At the DFT-r2SCAN level, B on Si's site in Si2N2O in Cmc21 (charge +1, C1 symmetry) shows a bond length B-O (at the defect) of 1.440 Å and a net spin moment of 2 μB.